Task: estimate the transition-state theory on ωB97M-V//r²SCAN+rVV10 result for the ligand transfer F* + GaCl3 → Cl* + GaFCl2, which hands Cl to a top Si atom (originally bonded to 3 O and 1 F) on α-cristobalite SiO$_{2}$(101) with an F coverage of 4.9 nm⁻² (cell area 1.63 nm²) (remark: r2SCAN+rVV10 missed its lab check on barriers; a higher saddle may lie on the way; the products lie above the transition state).
Answer: log10 of the rate per empty site in s⁻¹ for gas-phase reactant at 1 Torr crossing the barrier at 150 °C -8.7, log10 of the rate per empty site in s⁻¹ for gas-phase reactant at 1 Torr crossing the barrier at 250 °C -6.9, log10 of the rate per empty site in s⁻¹ for gas-phase reactant at 1 Torr crossing the barrier at 350 °C -5.6, common logarithm of the elementary-step rate constant in s⁻¹ at 150 °C, referenced to the adsorbed state -2.9, common logarithm of the elementary-step rate constant in s⁻¹ at 250 °C, referenced to the adsorbed state -0.1 and common logarithm of the elementary-step rate constant in s⁻¹ at 350 °C, referenced to the adsorbed state 1.9

Task: estimate the transition-state theory on r²SCAN+rVV10 result for the reaction SiHCl3(g) → SiCl3* + H* (dissociative adsorption; SiCl3 goes to the Ge rest atom and H to the Ge adatom) at an adatom and the nearest rest atom (bare Ge and bare Ge) on clean Ge(111)-2×2 adatom surface (surface supercell of 1.66 nm²) (remark: this method missed its lab check on barriers).
Answer: base-10 logarithm of the per-site rate (s⁻¹, per free site) of barrier crossing from the gas at 1 Torr and 300 °C -0.8, base-10 logarithm of the per-site rate (s⁻¹, per free site) of barrier crossing from the gas at 1 Torr and 400 °C -0.5, base-10 logarithm of the per-site rate (s⁻¹, per free site) of barrier crossing from the gas at 1 Torr and 500 °C -0.3, log k (base 10, s⁻¹) referenced to the adsorbed state, T = 300 °C 6.9, log k (base 10, s⁻¹) referenced to the adsorbed state, T = 400 °C 7.6 and log k (base 10, s⁻¹) referenced to the adsorbed state, T = 500 °C 8.1